First-principles data

* monoclinic AlCl3 (space group C2/m), 2D form, 2 layers thick: HSE06 valence band maximum below the vacuum level 8.82 eV